According to r2SCAN+rVV10, Cs3Rb2TlBr6 (C2/m, monoclinic) has a K/G of 2.48, a v_l of 2.43 km/s, a S-wave velocity V_S of 1.25 km/s, an average sound velocity of 1.40 km/s, a Debye temperature θ_D of 119 K and a minimum lattice contribution to the thermal conductivity of 0.22 W/m·K.
At the r2SCAN+rVV10 level, Pb4BiO4(PO4) (P-1) shows a K/G of 1.93, a v_l of 3.28 km/s, a S-wave velocity V_S of 1.81 km/s, an average sound velocity of 2.02 km/s, a Debye temperature θ_D of 236 K and a minimum lattice contribution to the thermal conductivity of 0.59 W/m·K.
At the r²SCAN level, SrCa2Al9 (R-3m) (remark: metallic, and in good metals electrons carry most of the heat) shows a K/G of 1.73, a v_l of 6.34 km/s, a S-wave velocity V_S of 3.63 km/s, an average sound velocity of 4.03 km/s, a Debye temperature θ_D of 436 K and a minimum lattice contribution to the thermal conductivity of 1.0 W/m·K.
According to r²SCAN, V4GaAl3 (C2/m) (remark: metallic, and in good metals electrons carry most of the heat) has a K/G of 1.45, a v_l of 6.51 km/s, a S-wave velocity V_S of 3.90 km/s, an average sound velocity of 4.32 km/s, a Debye temperature θ_D of 528 K and a minimum lattice contribution to the thermal conductivity of 1.3 W/m·K.
At the r²SCAN level, YIrAl2 (Cmcm, orthorhombic) (remark: metallic, and in good metals electrons carry most of the heat) shows a K/G of 2.06, a v_l of 4.78 km/s, a S-wave velocity V_S of 2.60 km/s, an average sound velocity of 2.90 km/s, a Debye temperature θ_D of 323 K and a minimum lattice contribution to the thermal conductivity of 0.78 W/m·K.
At the r²SCAN level, Zr5CuSb3 (P6_3/mcm, hexagonal) (remark: metallic, and in good metals electrons carry most of the heat) shows a K/G of 1.70, a v_l of 5.31 km/s, a S-wave velocity V_S of 3.05 km/s, an average sound velocity of 3.39 km/s, a Debye temperature θ_D of 367 K and a minimum lattice contribution to the thermal conductivity of 0.84 W/m·K.
According to r2SCAN+rVV10, La8Te4SeS3 (R-3m, rhombohedral) (remark: metallic, and in good metals electrons carry most of the heat) has a K/G of 2.02, a v_l of 4.29 km/s, a S-wave velocity V_S of 2.34 km/s, an average sound velocity of 2.62 km/s, a Debye temperature θ_D of 251 K and a minimum lattice contribution to the thermal conductivity of 0.52 W/m·K.
According to r²SCAN, Zn(OH)2 (P212121) has a K/G of 2.58, a v_l of 4.58 km/s, a S-wave velocity V_S of 2.32 km/s, an average sound velocity of 2.60 km/s, a Debye temperature θ_D of 354 K and a minimum lattice contribution to the thermal conductivity of 1.1 W/m·K.